PBEsol on HSE06 geometries run on magnesium oxide, V_O–Na_Mg complex, q = 0, S = 1/2, near-C4v symmetry finished: net spin on all the Mg atoms = 0.66 electrons, net spin on all the Na atoms = 0.10 electrons, net spin on all the O atoms = 0.24 electrons
PBEsol on HSE06 geometries run on anatase titanium dioxide [I41/amd], N_O–Mg_Ti complex, spin-1/2 center with charge 0, near-Cs symmetry finished: net spin on all the Mg atoms = 0.00 electrons, net spin on all the N atoms = 0.60 electrons, net spin on all the O atoms = 0.39 electrons, net spin on all the Ti atoms = 0.01 electrons